DFT results

PBEsol gives a free-standing 1.91 nm diameter [110] nanowire of CoAl [Pm-3m] (102 atoms per repeat, as Al51Co51) a bond deficit of the ideal cut normalised to the bulk bond count (r$_{cut}$ = 2.93 Å) of 13 % and a fraction of atoms with CN < CN_bulk in the ideal bulk-truncated structure of 43 %.
r²SCAN predicts that a freestanding [10$\bar{1}$0]-oriented nanowire, 0.58 nm in diameter, of TaSi$_2$ (tantalum disilicide) [No. 180] (15-atom Ta$_5$Si$_{10}$ repeat unit) has a bond deficit of the ideal cut normalised to the bulk bond count (r$_{cut}$ = 3.13 Å) of 40 % and a fraction of atoms with CN < CN_bulk in the ideal bulk-truncated structure of 100 %.
r²SCAN predicts that a freestanding [0001]-oriented nanowire, 0.97 nm in diameter, of Al3 Pd2 [No. 164] (24-atom Al$_{14}$Pd$_{10}$ repeat unit) has a bond deficit of the ideal cut normalised to the bulk bond count (r$_{cut}$ = 3.08 Å) of 25 % and a fraction of atoms with CN < CN_bulk in the ideal bulk-truncated structure of 75 %.
r²SCAN gives a free-standing 0.59 nm diameter [100] nanowire of ZrSi2 [Cmcm] (6 atoms per repeat, as Zr2Si4) a bond deficit of the ideal cut normalised to the bulk bond count (r$_{cut}$ = 3.27 Å) of 46 % and a fraction of atoms with CN < CN_bulk in the ideal bulk-truncated structure of 100 %.
r²SCAN predicts that a free-standing 1.49 nm diameter [110] nanowire of AuAl2 [Fm-3m] (41 atoms per repeat, as Al27Au14) has a bond deficit of the ideal cut normalised to the bulk bond count (r$_{cut}$ = 3.12 Å) of 17 % and a fraction of atoms with CN < CN_bulk in the ideal bulk-truncated structure of 59 %.